{"compound": "alpha-cristobalite SiO2 (101) surface carrying 4.9 × 10¹⁴ single silanols/cm²", "system": "band of the O-H stretch of OH bonded to Hf and Si (one mode per cell) at the reacting site after the step O-HfCl3* + H2O → O-HfCl2(OH)* + HCl (earlier: HfCl4 binds at O-H and loses Cl as HCl), 1.6 nm² cell", "method": "r2SCAN+rVV10", "remark": "such values missed their lab check in r2SCAN+rVV10; the product may have lower forms", "harmonic wavenumber [cm-1]": 3700, "anharmonic wavenumber (Morse estimate) [cm-1]": 3511, "harmonic wavenumber with D in place of H [cm-1]": 2693}
{"compound": "gaseous OsF3⁺", "system": "triplet, cation of: osmium trifluoride", "method": "ωB97X-D3(BJ)", "harmonic wavenumber (mode 1 of 6 in ascending order) [cm-1]": 159, "harmonic wavenumber (mode 2 of 6 in ascending order) [cm-1]": 183, "harmonic wavenumber (mode 3 of 6 in ascending order) [cm-1]": 185, "harmonic wavenumber (mode 4 of 6 in ascending order) [cm-1]": 817, "harmonic wavenumber (mode 5 of 6 in ascending order) [cm-1]": 818, "harmonic wavenumber (mode 6 of 6 in ascending order) [cm-1]": 826}
{"compound": "Si(100)-(2×1), with one H on each dimer atom", "system": "band of the rock of CH3 bonded to Si (mixed with the antisymmetric Si-C stretch of CH3 bonded to Si; the 3rd highest in wavenumber of 3 such; 3 modes per cell) at the reacting site after the step Si-H* + SiMe3(NMe2) → Si-SiMe3* + HNMe2, 1.2 nm² cell", "method": "rev-vdW-DF2", "remark": "the product may have lower forms", "harmonic wavenumber (intensity-weighted mean) [cm-1]": 675}
{"compound": "4H-CSi", "system": "pair made of a substitutional Ti impurity at the Si site and the C self-interstitial, 4H polytype, charge -2, Cs symmetry, local vibrational mode: the 2nd highest of 2, mainly a stretch of Si-C", "method": "PBEsol at r2SCAN's lattice", "harmonic wavenumber [cm-1]": 1016}
{"compound": "GaN", "system": "N-on-Ga antisite, charge 0, C3v symmetry, local vibrational mode: the 2nd highest of 4 found about its light atoms, degenerate, in a phonon gap", "method": "PBEsol at r2SCAN's lattice", "remark": "its lab check passed, but had no case like this; the structure may be metastable in r2SCAN; further local modes may be missing; may depend on the cell's size and k-points", "harmonic wavenumber [cm-1]": 443}
{"compound": "β-Si3N4(0001) with NH2 and NH coverages of 6.0 and 6.0 nm⁻²", "system": "band of the bend of NH bonded to two Si (the higher in wavenumber of 2 such; 2 modes per cell) at the reacting site after the step N-H* + SiMe2(NMe2)2 → N-SiMe(NMe2)2* + CH4, 1.5 nm² cell", "method": "r2SCAN+rVV10", "remark": "such values missed their lab check in r2SCAN+rVV10; the product may have lower forms", "harmonic wavenumber (intensity-weighted mean) [cm-1]": 1208}
{"compound": "GaInO4Zn", "space_group": "P2/m, #10", "system": "pair made of a substitutional Al impurity at the Zn site and the O self-interstitial, Ga and Zn ordered in rows, charge +1, C1 symmetry, local vibrational mode: the 2nd highest of 4, an asymmetric Ga-O-Al stretch", "method": "RPBE at r2SCAN's lattice", "remark": "its lab check passed, but had no case like this; may lie within the host's longitudinal optical band", "harmonic wavenumber [cm-1]": 724}
{"compound": "clean Ru(0001)", "system": "band of the rock of CH3 bonded to three Ru (the lower in wavenumber of 2 such; one mode per cell) at the reacting site before the step Me* + H* → CH4 (earlier: CH4 dissociates at a bond to H), 1.0 nm² cell", "method": "rev-vdW-DF2", "remark": "such values missed their lab check in r2SCAN+rVV10", "harmonic wavenumber [cm-1]": 423}